Simulation summary

* Sn3CSi (R3m): HSEsol calculated band gap E_g 0.00 eV
* SrI2 (#189), using the BaI2 cell parameters: AM05 calculated band gap E_g 3.01 eV
* cubic Zr3N4, under biaxial strain of +1% in the (110) plane, other dimensions fixed: HSE06 calculated band gap E_g 1.55 eV; vs measured: unstrained Zr3N4 (cubic Th3P4 type, I-43d): band gap 1.6 eV (direct; spectroscopy combined with theory, soft X-ray spectroscopy)
* NaBrF2 (#194): r2SCAN calculated band gap E_g 1.96 eV
* In2SnTe (I-42d): TPSS calculated band gap E_g 0.00 eV
* CrB3 (#166), using the ReB3 cell parameters: HSE06 calculated band gap E_g 0.00 eV
* zinc-blende Si0.5Ge0.5, uniaxial strain ε = +0.75% along [110]: HSE06 calculated band gap E_g 1.07 eV; vs measured: Si0.5Ge0.5 (alloy, amorphous): optical gap 1.43 eV (film, hydrogenated a-Si,Ge:H, about 50 at.% Ge, magnetron sputtered, Tauc plot)
* AlIn5P6 (#115): revTPSS calculated band gap E_g 1.02 eV